| Formula | Space group | Case | Functional | Remark | Result |
|---|---|---|---|---|---|
| rhombohedral KBiS2 | R-3m, no. 166 | K-on-Bi antisite defect, in the growth that favours it most | r²SCAN+rVV10 with HSE06 band edges | further charges may be stable | formation energy with Fermi level in mid gap 0.63 eV |
| C7H14ClN10NdO6 | P-1 | - | r²SCAN+rVV10 | 4f levels left out | exfoliation energy 33.5 meV/Å²; exfoliation energy 38 meV/atom; exfoliation energy without relaxing the layer 44.2 meV/Å²; layer ionisation energy 6.04 eV |
| zinc-blende ZnTe | - | In_i migration, triply positive | DFT (r2SCAN) | In r2SCAN a form with the displaced host atom further from the guest, or the host further rearranged, lies up to 0.9 eV below the lowest compact form | migration barrier (in all three dimensions) 0.57 eV |
| CaGa2S4 | Fddd | Ca on Ga's site, site 32h at 0.09 0.3 0.25 | r²SCAN with HSE06 band edges | further charges may be stable | unpaired electrons (charge 0) 1; unpaired electrons (charge -1) 0.00 |
| tetragonal HgBeS2 (101) | I-42d, no. 122 | top layer a half-occupied layer of S, then Hg, from the bulk band edges | DFT (r2SCAN) | - | electron affinity 4.67 eV |
| monoclinic Y6PtSe2S3 (100) | C2/m, no. 12 | top layer Y2SeS, then Y2PtS | DFT (r2SCAN) | - | work function 2.54 eV |
| monoclinic InGaZnO4 | P2/m, no. 10 | complex of Sn incorporated on the In sublattice and Mg incorporated on the Zn sublattice, an ordered alloy | hybrid DFT (HSE06) | - | binding energy (positive if they attract) (Mg_Zn(0) + Sn_In(+1) → Mg_Zn–Sn_In(+1)) 0.01 eV |
| monoclinic GaTeF | Pm, no. 6 | Si incorporated on the Ga sublattice, site 1b at 0.14 0.5 0.52, in the growth that favours it most | r²SCAN+rVV10 with HSE06 band edges | further charges may be stable | formation energy with Fermi level in mid gap 2.10 eV |
| orthorhombic CuAlSeS | I2_12_12_1, no. 24 | F incorporated on the Se sublattice | r²SCAN with HSE06 band edges | - | zero phonon line (hole capture at charge -1) 1.50 eV; relaxation energy (hole capture at charge -1) 0.30 eV; mean phonon energy (hole capture at charge -1) 31 meV; classical barrier to nonradiative capture (hole capture at charge -1) 1.20 eV; emission peak if radiative (hole capture at charge -1) 1.20 eV; emission width at 300 K (hole capture at charge -1) 0.31 eV |
| tetragonal Mg2SnGeP4 | I-4, no. 82 | vacancy on the Mg sublattice, site 2a at 0 0 0 | r²SCAN with HSE06 band edges | - | unpaired electrons (charge +2) 0.00; unpaired electrons (charge +1) 1; unpaired electrons (charge 0) 0.00; unpaired electrons (charge -1) 1; unpaired electrons (charge -2) 0.00 |
| In3GaO6 | Ia-3 | O vacancy | r²SCAN with HSE06 band edges | further charges may be stable | unpaired electrons (charge +2) 0.00; unpaired electrons (charge +1) 1; unpaired electrons (charge 0) 0.00 |
| Ag2In2TeSe3 | C2 | Mg on In's site, in the growth that favours it most | r²SCAN+rVV10 with HSE06 band edges | - | formation energy with Fermi level in mid gap 0.79 eV |